Calculated properties

Compound, Method, Remark, log10 of the rate constant for desorption in s⁻¹ at 200 °C, log10 of the rate constant for desorption in s⁻¹ at 300 °C, log10 of the rate constant for desorption in s⁻¹ at 400 °C
SiF2 adsorbed on Si-terminated CoSi2(111), detailed balance with unit sticking on r2SCAN+rVV10//rev-vdW-DF2, the same calculation in rev-vdW-DF2 missed its lab check on binding energies, -9.6, -5.0, -1.8